With LDA, we obtain for GaInNAs in P3m1 (remark: without LO-TO splitting) a maximum zone-center phonon frequency (no LO-TO splitting) of 486 cm⁻¹.

Calculations on Ru2HfN3 in P-3m1 with PET-OMat-S (machine-learned potential) (remark: without LO-TO splitting) yield a maximum zone-center phonon frequency (no LO-TO splitting) of 600 cm⁻¹.

With MACE-MPA-0 (machine-learned potential), we obtain for BiInScLaO6 in Pm (remark: without LO-TO splitting) a maximum zone-center phonon frequency (no LO-TO splitting) of 613 cm⁻¹.

With r2SCAN, we obtain for CsRe2P2 in I4/mmm (remark: without LO-TO splitting) a maximum zone-center phonon frequency (no LO-TO splitting) of 409 cm⁻¹.